When the reaction MoO2Br2* + H* → MoO2Br* + HBr* on Mo(111) is calculated with optB88-vdW//rev-vdW-DF2 (remark: the same calculation in rev-vdW-DF2 missed its lab check; probably too high; no saddle, and the path may rise further), the activation energy along the proposed path, from separately adsorbed reactants is 2.33 eV.